Calculations on the reaction Si-H + HF → Si-F + H2 of one molecule with one Si-H bond in Si-rich hydrogenated amorphous silicon nitride (a-SiN:H, 13 at.% H, Si52N56H16 supercell) (at one 1.49 Å bond picked for a low transition state, with the attacked Si bonded to 1 H, 2 N and 1 Si, and the leaving H to 1 Si) with PBE0-D3(BJ) on r²SCAN+rVV10 geometries (remark: the glass is a bond-switching model) yield a calculated gap of the cell at Γ (before the molecule comes) of 4.08 eV, a calculated gap of the cell at Γ (with the molecule beside it, before it reacts) of 4.05 eV, a calculated gap of the cell at Γ (at the transition state) of 4.09 eV and a calculated gap of the cell at Γ (in the product) of 4.07 eV.
Calculations on the reaction Si-N + HBr → Si-Br + H-N of one molecule with one Si-N bond in amorphous SiN:H network in which H makes up 20% of the atoms (Si44N62H26 cell) (one bond chosen as representative, 1.74 Å long, coordination 4 N at the attacked Si and 3 Si at the leaving N, angles to the bond at that N 116° and 126°) with r²SCAN+rVV10 (remark: the glass is a bond-switching model; the molecule splits at another bond first) yield a calculated gap of the cell at Γ (in the product) of 4.24 eV.
Calculations on the reaction Hf-N + NH3 → Hf-NH2 + H-N of one molecule with one Hf-N bond in amorphous Hf2Si2O5N2 (at one 2 Å bond picked as typical, with the attacked Hf bonded to 5 O and 1 N, and the leaving N to 2 Si and 1 Hf at angles of 100° and 139° to the bond) with PBE0-D3(BJ) on r²SCAN+rVV10 geometries (remark: a learned potential made the glass) yield a calculated gap of the cell at Γ (before the molecule comes) of 5.32 eV and a calculated gap of the cell at Γ (with the molecule beside it, before it reacts) of 5.26 eV.
With PBE0-D3(BJ) on r²SCAN+rVV10 geometries, we obtain for the reaction Si-H + NH3 → Si-NH2 + H2 of one molecule with one Si-H bond in Si40C44H60 model of a-SiC:H at 42 at% H (local environment of one 1.5 Å bond selected for an energetically low transition state: target Si linked to 1 H and 3 C, outgoing H to 1 Si) (remark: the glass is a bond-switching model) a calculated gap of the cell at Γ (before the molecule comes) of 4.32 eV, a calculated gap of the cell at Γ (with the molecule beside it, before it reacts) of 4.34 eV, a calculated gap of the cell at Γ (at the transition state) of 4.15 eV and a calculated gap of the cell at Γ (in the product) of 4.34 eV.